{"compound": "Hf2Nb2Ga", "space_group": "I4/mmm", "method": "PET-OMat-S (machine-learned potential)", "remark": "without LO-TO splitting", "top zone-centre optical mode [1/cm]": 217}